crystal & symmetry & case & method & remark & maximum zone-center phonon frequency (no LO-TO splitting) [cm-1] \\
\hline
Ta$_{2}$Ni$_{4}$Al$_{3}$Ge$_{3}$ & I4/mmm & - & DFT (r2SCAN) & without LO-TO splitting & 329 \\
HfGe$_{2}$ & Cmcm & uniaxially strained by +1% along [001] & DFT (r2SCAN) & without LO-TO splitting & 233 \\
LiRhF4 & Cmmm & - & Hartree-Fock+SOC & without LO-TO splitting & 609 \\
ZnScGaSe$_{3}$Te & P1 & - & DFT (r2SCAN) & without LO-TO splitting & 278 \\